Simulation summary

GdNiBi [F-43m] / CAM-B3LYP / calculated widest gap near the Fermi level: 2.329 eV / calculated gap between filled and empty levels: 2.329 eV / largest spin moment on one atom: 7.072 μB
MgCd$_{5}$S$_{2}$Te$_{4}$ [P1], Hg$_{\mathrm{Cd}}$ (site 4 of 5), 1/10 substitution / hybrid DFT (HSE06) / calculated widest gap near the Fermi level: 1.113 eV / calculated gap between filled and empty levels: 1.113 eV
WO$_{3}$ [P$\bar{4}$2$_{1}$m], Pd$_{\mathrm{W}}$, 1/8 substitution / r2SCAN+rVV10 / calculated widest gap near the Fermi level: 0.726 eV / calculated gap between filled and empty levels: 0.000 eV [lab value: undoped WO3 (P21/c): band gap = 2.8 eV (approximate)]
Zr2Br3Cl3 [P-62m] / HSE06+D3(BJ) (remark: doubtful: the cell isn't fully relaxed) / calculated widest gap near the Fermi level: 1.720 eV / calculated gap between filled and empty levels: 1.010 eV